formula  space group  system  method  remark  result
Sc5SiSe4S  C2/m  -  r2SCAN  -  volumetric mass density 4.190 g/cm³; nearest-neighbor distance averaged over all atoms 2.656 Å; cell parameter a 12.09 Å; unit-cell parameter b 5.449 Å; c 7.607 Å; conventional unit cell angle β 108.2 deg
Zr2WGe2 (1 0 0) surface  P4/mbm  t_film = 13.6 Å  WC  -  theoretical E_g 0.00 eV
Ba3LaO4  C2/m  neutral interstitial N (N_i), 32 atoms per supercell  HSE06  -  electronic density of states near the Fermi level (within about 0.4 eV) 0.114 states/eV per atom
Rb2Mn3Se4  Ibam  neutral Mn interstitial, 36-atom cell  HLE16  not the ground state  theoretical maximum gap around the Fermi energy 1.500 eV; theoretical energy of the lowest unoccupied state relative to the highest occupied state 0.000 eV